amorphous In-Ga-Zn oxide (In:Ga:Zn = 3:2:1), O atom (bonded to 1 In, 1 Ga and 1 Zn; 2.57 Å from the defect) at an O vacancy holding one H (charge -1; as H on metal; the missing O was bonded to 1 In and 2 Ga; nearest metals Ga at 1.8 Å, In at 2.4 Å, Ga at 2.8 Å, In at 3.4 Å and Ga at 3.5 Å) by LAK on r2SCAN geometries (remark: such values missed their lab check; a learned potential made the glass; it may ionize in a larger cell; metals trap two of the electrons, and in HSE06 such forms are almost never as stable as charge +1) → C_Q(¹⁷O) 6.09 MHz
NH₃* → NH₂* + H* on Ru/Si-terminated RuSi(110) (CsCl-type) with 10.3 Si per nm² already adsorbed, 0.97 nm² cell by harmonic transition-state theory on rev-vdW-DF2 (remark: this method missed its lab check on clean surfaces' barriers) → log10 of the rate constant of the forward reaction in s⁻¹ at 200 °C 9.8, log10 of the rate constant of the forward reaction in s⁻¹ at 300 °C 10.3, log10 of the rate constant of the forward reaction in s⁻¹ at 400 °C 10.7, log₁₀(k_−1/s⁻¹), reverse step, per site with θ = 1 for each reacting adsorbate, T = 300 °C 6.4, log10 of the reactive sticking coefficient at 300 °C -0.2
θ-CuAl₂ (112)[11̄0] STGB with interstitial F, 1.21 solute atoms per nm² by DFT-r2SCAN (remark: may include another fault beside the boundary; a lower structure may exist) → minimum F-Al distance 1.78 angstrom, GB expansion along the plane normal, referenced to the clean GB 0.10 angstrom
α-As₂Se₃, cadmium replacing arsenic (CdAs), on the 4e site with 3 Se neighbours at a mean 2.42 Å, with the pure elements as reservoirs by r2SCAN+rVV10 with HSE06 band edges (remark: not checked against measurements) → defect formation energy with E_F halfway between the VBM and CBM -0.17 eV, defect charge state q (E_F at midgap) -1 e
SiHI₃* → SiI₃* + H* on Si-terminated ZrSi₂(021) (c < a < b) by harmonic transition-state theory on optB88-vdW//rev-vdW-DF2 (remark: the same calculation in rev-vdW-DF2 missed its lab check on barriers; the path may rise further; only an estimate, as no saddle converged) → log10 of the rate constant of the forward reaction in s⁻¹ at 200 °C 11.5, log10 of the rate constant of the forward reaction in s⁻¹ at 300 °C 11.6, log10 of the rate constant of the forward reaction in s⁻¹ at 400 °C 11.8, log₁₀(k_−1/s⁻¹), reverse step, per site with θ = 1 for each reacting adsorbate, T = 300 °C 0.6, log10 of the reactive sticking coefficient at 300 °C 0.0
gas-phase ligand-exchange reaction GeH(CH₃)₃ + Al(CH₃)₃ → Ge(CH₃)₄ + AlH(CH₃)₂ by transition-state theory with Eckart tunneling on ωB97M-V//ωB97X-D3(BJ) (remark: not checked against measurements) → log₁₀ of the second-order rate constant (cm³ molecule⁻¹ s⁻¹) in the infinite-pressure limit at 100 °C -29.6, log₁₀ of the second-order rate constant (cm³ molecule⁻¹ s⁻¹) in the infinite-pressure limit at 200 °C -26.6, log₁₀ of the second-order rate constant (cm³ molecule⁻¹ s⁻¹) in the infinite-pressure limit at 300 °C -24.5, log₁₀ of the second-order rate constant (cm³ molecule⁻¹ s⁻¹) in the infinite-pressure limit at 400 °C -23.1
Si(100)-(2×1), with one Cl on each dimer atom, surface Si atom (bonded to 3 Si, and to C of the adsorbate; 1.9 Å below the adsorbate-free surface's top heavy atom) beside reacted C2H2 (turned into C2H2Cl (with Cl from the slab, on Si)), coverage 0.85 per nm² by r2SCAN on r2SCAN+rVV10 geometries (remark: other products may be lower) → net Bader charge of the silicon atom in the ground state 0.94 e, Bader atomic charge q(Si) in the core-hole final state, hole charge counted -0.53 e
MgZnO₂ (Pmc21) with Ce replacing 6.25% of the Zn atoms, i.e. 1.3×10²¹ Ce atoms per cm³, ordered alloy, periodic array of neutral dopants, at the undoped r2SCAN lattice, no spin-orbit coupling by HSE06 on r2SCAN geometries (remark: this method missed its lab check) → Fermi energy measured from the top of the valence band 4.877 eV, energy upshift ΔE of the fundamental absorption edge 1.048 eV, optical effective mass of electrons m*_opt 0.487 mₑ, unscreened free-carrier plasma energy 1.94 eV
beta-Si₃N₄, germanium–silicon defect pair (GeSi–SiN), charge +2, spin 1/2, on the N site with 3 Si at a mean 1.74 Å, about Cs symmetry, nucleus: Si with 4 N at 1.73 to 1.74 Å, 4.81 Å from the atom with the most spin, mean of 2 alike by r2SCAN on HSE06 geometries (remark: the isotropic part lacks core polarization) → Fermi-contact hyperfine coupling a for silicon-29 -16.3 MHz, silicon-29 dipolar hyperfine coupling constant (A∥ − A_iso)/2 -1.40 MHz
bare β-Ga2O3(010), ordered monolayer of the thiol C6H6S (R-SH → RS* + H*, R = phenyl, H* on a surface anion), 4.37 molecules per nm², 3 per cell by BEEF-vdW on rev-vdW-DF2 geometries (remark: this kind of calculation missed its lab check; such changes were mostly too negative) → work function shift relative to the uncoated surface, from the vacuum potential step in the absence of band bending -1.19 eV
tetragonal GeO₂, molybdenum replacing germanium (MoGe), net spin 2 μB at charge 0 and 3 μB at charge -1 by r2SCAN + one-dimensional multiphonon theory with HSE06 coupling (remark: one charge would lose its carrier to a band; other routes probably dominate; such values missed their lab check badly, and real capture can be far faster) → direct nonradiative multiphonon hole capture cross section at T = 300 K, initial charge state -1 4.4e-23 cm²
Ga vacancy with added 3 H near the interface of SiO2 on the polar faces of GaN, 3.3 Å into the GaN from interface 1, the Ga face, (0001), of GaN against SiO2 by HISS (remark: one site in one model; the same calculation in HSE06 missed its lab check) → E(+1/0) − E_V, with E_V of GaN 0.75 eV
reaction Ru(cymene)(chd)* → Ru(cyclo[CH2CHCHCHCHCH])(cymene)* + H* on Ru(0001) precovered with 5.7 CO per nm², 1.59 nm² cell, chd: 1,3-cyclohexadiene, cymene: p-cymene by rev-vdW-DF2 (remark: this method missed its lab check on clean surfaces' barriers; any barrier to entering the layer is left out) → E_TS − E(gas-phase reactant) -1.43 eV
hydroxylated α-Al₂O₃(0001) surface with 15.3 bridging OH groups per nm², O atom (in CH3AlClO3; bonded to 2 O) of the adsorbed product of the step O-AlMeCl* + O3 → O-AlCl(CH2-OOOH)* (earlier: AlMe2Cl monomer binds at O-H and loses Me as CH4), coverage 0.73 per nm² by HSE06 ΔSCF on r2SCAN+rVV10 geometries (remark: not checked against measurements; the product may have lower forms; less sure, as electrons probably drifted into a level that the hole pulls down) → O 1s CLS vs. O bonded to 2 O in gas-phase O₃ -8.44 eV
bond-breaking step BH₃* → BH₂* + H* on boron-precovered iridium (211), 3.7 B nm⁻², 1.09 nm² cell by harmonic transition-state theory on r2SCAN+rVV10//rev-vdW-DF2 (remark: the same calculation in rev-vdW-DF2 missed its lab check on clean surfaces' barriers; a bond is so stretched that an adsorbate may be little more than its pieces; an adsorbed state may be short-lived; no saddle was found on the path) → log10 of the rate constant of the forward reaction in s⁻¹ at 200 °C 8.6, log10 of the rate constant of the forward reaction in s⁻¹ at 300 °C 9.3, log10 of the rate constant of the forward reaction in s⁻¹ at 400 °C 9.8
HfZrO₄ in #7, silicon–oxygen defect pair (Si_Hf–Oᵢ), polar orthorhombic phase, Hf and Zr in alternate (001) planes, charge -1, spin 1/2, about C1 symmetry, nucleus: Zr with 8 O at 2.10 to 2.39 Å, 2.14 Å from the atom with the most spin by DFT-HSE06 (remark: this charge is never the stable one; the isotropic part is numerically unsure by about 3 MHz; the isotropic part lacks core polarization) → ⁹¹Zr hyperfine interaction tensor eigenvalue closest to zero 11.2 MHz, ⁹¹Zr principal hyperfine coupling constant of intermediate magnitude 12.1 MHz, A(⁹¹Zr) principal value (largest in magnitude) 12.9 MHz